| Crystal | Case | Functional | Remark | Energy of the uncleaved crystal above the bulk monoclinic phase (space group P21/c) [meV per cation] |
|---|---|---|---|---|
| free-standing (210) slab of antipolar orthorhombic (Pbca) HfO2 with 3 cation layers | clean slab, indexed to a 10.0 × 5.2 × 5.0 Å bulk cell | one-shot HSE06 on r2SCAN+rVV10 orbitals and geometries | not checked against measurements | 56.9 |
| a free-standing (001) film of 4 cation layers cut from polar orthorhombic (Pca21) Hf0.5Zr0.5O2 | polar axis c, Hf and Zr in alternate planes, with 2 × (O replaced by 2 F) on each face per 26 Å² cell, faces named by its polarization as cut | LDA on r2SCAN+rVV10 geometries | not checked against measurements | 43.9 |
| slab model of the tetragonal ZrO2 (100) surface (P42/nmc, free-standing, 8 cation layers) | indices referred to a 3.6 × 3.6 × 5.2 Å cell, 3 O adsorbed as peroxide per 37 Å² surface cell on each side | r2SCAN on r2SCAN+rVV10 geometries | not checked against measurements | 79.8 |